Density: calculated and measured

(N2H6)Cl2 (Pa-3): measured: 1.42 g/cm³ (solid, 293 K) | calculated: r2SCAN+rVV10 1.46 g/cm³
vacancy-ordered double perovskite K2PtI6 (Fm-3m): measured: 4.96 g/cm³ (cubic) | calculated: DFT-PBE 4.63 g/cm³; r2SCAN+rVV10 5.02 g/cm³; DFT (r2SCAN) 4.798 g/cm³
Li2B2O4(OH)4 (P21/c): measured: 1.97 g/cm³ (measured density) | calculated: r2SCAN+rVV10 2.09 g/cm³
TlGdTe2 (R-3m): measured: 7.26 g/cm³ (α-NaFeO2 type, X-ray density) | calculated: r2SCAN+rVV10 7.4 g/cm³; DFT (r2SCAN) 7.21 g/cm³; DFT-PBEsol 7.659 g/cm³
UPt3 (P63/mmc): measured: 19.4 g/cm³ (hexagonal, from lattice parameters); 19.43 g/cm³ (DO19 type, X-ray density, X-ray diffraction) | calculated: DFT-PBE 18.97 g/cm³; DFT-PBEsol 19.79 g/cm³; DFT (r2SCAN) 19.17 g/cm³
Cu(IO3)(OH) (Pnma): measured: 4.77 g/cm³ (salesite) | calculated: DFT (r2SCAN) 4.85 g/cm³; r2SCAN+rVV10 5.13 g/cm³
Pt12Si5 (P4/n): measured: 16.83 g/cm³ (α, high-temperature, Pt12Si5 type) | calculated: DFT (r2SCAN) 16.35 g/cm³
K2S2O5 (P21/m): measured: 2.34 g/cm³ (K0_1 type) | calculated: DFT-PBEsol 2.315 g/cm³; hybrid DFT (HSE06) 2.248 g/cm³; DFT (r2SCAN) 2.34 g/cm³
LiVO2 (Fd-3m): measured: 4.23 g/cm³ (high-pressure form, cubic, single crystal) | calculated: DFT (r2SCAN) 4.29 g/cm³; r2SCAN+rVV10 4.34 g/cm³
NiSO4 (Cmcm): measured: 4.01 g/cm³ (orthorhombic, 298 K) | calculated: DFT-PBE 3.85 g/cm³; hybrid DFT (HSE06) 3.95 g/cm³; DFT (r2SCAN) 4.03 g/cm³
Cd4GeS6 (Cc): measured: 4.57 g/cm³ (monoclinic); 4.7 g/cm³ (monoclinic) | calculated: hybrid DFT (HSE06) 4.47 g/cm³; DFT-PBEsol 4.699 g/cm³; DFT (r2SCAN) 4.53 g/cm³
CaSi2 (I41/amd): measured: 2.58 g/cm³ (α-ThSi2 type, high-pressure high-temperature synthesised form, X-ray diffraction) | calculated: DFT-PBEsol 2.662 g/cm³; DFT (r2SCAN) 2.61 g/cm³; DFT-PBE 2.566 g/cm³
MnF3 (P-1): measured: 3.66 g/cm³ (triclinic, distorted rhombohedral, powder, X-ray diffraction) | calculated: r2SCAN+U 3.58 g/cm³
Tutton salt Rb2Mn(SeO4)2·6H2O: measured: 2.748 g/cm³; 2.763 g/cm³ | calculated: r2SCAN+U 2.79 g/cm³
Ba3Al3As5 (R-3c): measured: 4.499 g/cm³ (rhombohedral, 200 K, from X-ray cell) | calculated: r2SCAN+rVV10 4.5 g/cm³
B1 YP: measured: 4.388 g/cm³ (X-ray); 4.32 g/cm³ (X-ray) | calculated: DFT (r2SCAN) 4.34 g/cm³; r2SCAN+rVV10 4.38 g/cm³; DFT-PBE 4.372 g/cm³